Computed values

CrB-type YSi (space group Cmcm), -1.5% uniaxial strain along [010] by optPBE-vdW => lowest optical-branch frequency at the BZ center (negative for an imaginary mode) 146.1 1/cm
cubic Pt-Cu compound PtCu3 (space group Pm-3m, No. 221), under 3 GPa pressure by LDA => lowest optical-branch frequency at the BZ center (negative for an imaginary mode) 147.6 1/cm
tetragonal SiO2 (space group I-42d, No. 122), +3% uniaxial deformation along [110] by r2SCAN+D3(BJ) => lowest optical-branch frequency at the BZ center (negative for an imaginary mode) 135.8 1/cm, average electronic part of the relative permittivity 2.150, directionally averaged long-wavelength refractive index 1.466 [observed: unstrained SiO2 (amorphous): electronic permittivity 2.098 (extrapolated from visible refractive index, refractive index dispersion), refractive index 1.45 (infrared)]
rhombohedral Li3CuCl4 (lithium copper chloride) (space group R3m, No. 160) by PET-OMat-S (machine-learned potential) => lowest optical-branch frequency at the BZ center (negative for an imaginary mode) 35.75 1/cm